Be on Ca's site in CaF2 in Fm-3m was studied in DFT-r2SCAN (remark: this charge state isn't settled), where its dNN(Be–F) at q = +3 equals 1.55 Å, its Be displacement from the ideal lattice site, charge state +3 equals 0.84 Å, its dNN(Be–F) at q = +1 equals 1.58 Å and its Be displacement from the ideal lattice site, charge state +1 equals 0.84 Å.